Computed values

tetragonal SrY2Ge2 in P4/mbm was studied in r2SCAN, where its interband ε2 (3 eV) equals 13 and its interband ε2 (5 eV) equals 7.5.